Calculated properties

r²SCAN predicts that PaCF (R-3m) has a B_0 of 158 GPa.
r²SCAN predicts that Li4Sr3Si2N6 (C2/m) has an average volume per atom of 12 Å³/atom.